Calculated properties

| formula | case | method | result |
|---|---|---|---|
| an isolated pair of neutral Zn and Br atoms | lowest electronic state found | scalar-relativistic r2SCAN | energy of the second-lowest electron configuration found relative to the lowest at r = 0.25 Å 0.37 eV; energy of the second-lowest electron configuration found relative to the lowest at r = 0.4 Å 0.72 eV; energy of the second-lowest electron configuration found relative to the lowest at r = 0.45 Å 0.93 eV; energy of the second-lowest electron configuration found relative to the lowest at r = 0.5 Å 0.16 eV; energy of the second-lowest electron configuration found relative to the lowest at r = 0.6 Å 0.27 eV |
| isolated neutral H–Ru diatomic system | lowest-energy electronic state found | scalar-relativistic r2SCAN | energy of the second-lowest electron configuration found relative to the lowest at r = 1.2 Å 0.34 eV; energy of the second-lowest electron configuration found relative to the lowest at r = 1.3 Å 0.26 eV |
| isolated neutral Tc–Cs diatomic system | lowest-energy electronic state found | scalar-relativistic r2SCAN | energy of the second-lowest electron configuration found relative to the lowest at r = 0.5 Å 0.23 eV; energy of the second-lowest electron configuration found relative to the lowest at r = 0.6 Å 0.37 eV; energy of the second-lowest electron configuration found relative to the lowest at r = 0.7 Å 0.42 eV; energy of the second-lowest electron configuration found relative to the lowest at r = 1.2 Å 0.06 eV; energy of the second-lowest electron configuration found relative to the lowest at r = 1.3 Å 0.82 eV; energy of the second-lowest electron configuration found relative to the lowest at r = 1.4 Å 0.20 eV |
| isolated neutral Sc–Cu diatomic system | lowest-energy electronic state found | scalar-relativistic r2SCAN | energy of the second-lowest electron configuration found relative to the lowest at r = 0.25 Å 0.24 eV; energy of the second-lowest electron configuration found relative to the lowest at r = 0.3 Å 0.61 eV; energy of the second-lowest electron configuration found relative to the lowest at r = 0.35 Å 0.31 eV; energy of the second-lowest electron configuration found relative to the lowest at r = 0.45 Å 0.21 eV; energy of the second-lowest electron configuration found relative to the lowest at r = 0.8 Å 0.72 eV; energy of the second-lowest electron configuration found relative to the lowest at r = 0.9 Å 0.43 eV |